Simulation summary

Al$_{6}$CuPt$_{3}$ (space group P3m1) was studied in r²SCAN+SOC, where its density of electronic states g(E) within roughly 0.4 eV on either side of the Fermi level equals 0.172 states/eV per atom.
Within PBEsol, substitutional K on the Ra site in OsYRa$_{2}$O$_{6}$ (space group Fm-3m) (substituted fraction x = 1/8) (remark: not the ground state) is found to have a substitutional energy of 2.26 eV.
Au$_{2}$AgK$_{3}$As$_{2}$ (space group C2/m) was studied in PBEsol+D3(BJ) (remark: doubtful: it includes the strain energy of another functional's geometry), where its enthalpy of formation equals -0.35 eV atom⁻¹.
A (100) film of Au3SbBi2 (about 14 Å thick ({11-20} on the underlying hexagonal axes)) was studied in HISS, where its theoretical energy band gap equals 0.00 eV.
Substitutional Ir on the Sn site in calcium stannate (space group R-3) (substituted fraction x = 1/8) was studied in r²SCAN+D3(BJ), where its total magnetization of the cell equals 1 μB.
A neutral missing C atom (site 4 of 4) in ZrSi$_{2}$C$_{3}$ (space group Pmm2) (48-atom host supercell) was studied in HSE06, where its theoretical largest spacing between adjacent energy levels near the Fermi level equals 0.622 eV and its theoretical energy gap between occupied and unoccupied states equals 0.000 eV.
Within HSE06, zinc-blende beryllium selenide is found to have a theoretical largest spacing between adjacent energy levels near the Fermi level of 3.525 eV and a theoretical energy gap between occupied and unoccupied states of 3.525 eV. Measurements on it find a band gap of 4.0 eV.
Within r2SCAN, the (100) surface of Ni8Cu3 (space group C2/m) (11.3 Å film) is found to have a magnetic moment of 0.50 μB/atom.
a (001)-oriented RhV$_{4}$ surface (space group C2/m) (10.5 Å thin film) was studied in rev-vdW-DF2, where its theoretical energy band gap equals 0.00 eV.
Substitutional P on the N site in Zr$_{6}$N (space group C2/m) (substituted fraction x = 1/4) was studied in HSE06, where its substitutional energy equals 1.82 eV.
Within PBEsol, Sr3Fe2SnO9 (space group P-3m1) is found to have a magnetic moment of 0.49 μB/atom.
The (110) surface of SnSi2Ge3 (space group Cmc21) (7.9 Å film, hydrogen-capped) was studied in HSE06, where its E$_{vac}$ − E$_{VBM}$ equals 5.04 eV.
AgPtPdIrO$_{6}$ (space group R3) was studied in r2SCAN, where its mean atomic volume equals 11.7 Å³/atom.
a (001)-oriented silver selenate surface (space group Fddd) (9.4 Å thin film) was studied in BLYP+D3(BJ), where its theoretical energy band gap equals 0.97 eV.
Substitutional Cl on the Pt site in platinum pernitride (space group Pa-3) (substituted fraction x = 1/8) was studied in PET-OMAD-S (machine-learned potential), where its substitutional energy equals 5.04 eV.
a (100)-oriented Sn$_{2}$AgPdLa surface (space group P4/nmm) (4.6 Å thin film) was studied in r2SCAN, where its average nearest-neighbor distance equals 2.808 angstrom, its film thickness measured between the outermost atomic centers equals 2.874 angstrom and its shortest interatomic distance equals 2.687 angstrom.